Calculated properties

We ran HSE06 on FrLiAl4Sb2Te4 (I-4m2) and found that its theoretical min. direct gap is 1.73 eV and its theoretical band gap with SOC is 1.53 eV.

When Ge incorporated on the As sublattice in MgGa<sub>2</sub>SnAs<sub>4</sub> (#121) is calculated with the study of a defect (r2SCAN+rVV10, against HSE06's band edges), the formation energy of the defect with the Fermi level at mid-gap, under growth conditions that favour it is 1.16 eV.